DFT results

* H-covered Si(001)-2×1, strained by +1.5% in its plane, reaction Ge2H6(g) + H* → GeH3* + GeH4(g) (exchange with a surface group; the molecule's Ge atom gives one of its own H atoms to the leaving group, and takes the surface's) at a surface Si atom, 2.44 nm² cell: rev-vdW-DF2//r2SCAN+rVV10 (remark: not checked against measurements) adsorption energy before reaction (negative if bound) -0.37 eV, reaction energy (from the separated reactants to the separated products) -0.17 eV, reaction energy (from the separated reactants to the adsorbed products, before desorption) -0.39 eV, desorption energy of the gaseous product 0.22 eV